monoclinic Pb6Cd2S3Se5 [Pm] by PET-OMAD-S (machine-learned potential) -> enthalpy of formation -0.52 eV per atom